Within rev-vdW-DF2, CH<sub>3</sub>CHCH adsorbed on the N termination of epsilon-TaN(10-11) is found to have a shortest bond from adsorbate C to surface Ta of 2.18 Å, a shortest bond from adsorbate H to surface Ta of 2.06 Å, a longest C-H bond length within the adsorbate of 1.15 Å and a longest C-C bond length within the adsorbate of 1.53 Å.